Calculated properties

Within HSE06 hybrid DFT, the chlorine interstitial (Cl(i)) in diamond cubic Si (charge 0, spin 1/2, about C2 symmetry, nucleus: Si with 4 Si at 2.36 Å, 5.04 Å from the atom with the most spin, mean of 2 alike) (remark: the cell is far too small for this state; sensitive to the k-mesh) is found to have a spin density integrated over the atom's Voronoi cell of 0.004 electrons and a s-orbital spin population in the atom's PAW sphere of 0.002 electrons.
Chlorine at the oxygen position (ClO) in cubic Y2O3 (charge -1, spin 1, about C1 symmetry, nucleus: Y with 6 O at 2.27 to 2.33 Å, 3.62 Å from the atom with the most spin) was studied in PBEsol on HSE06 geometries, where its spin density integrated over the atom's Voronoi cell equals 0.114 electrons.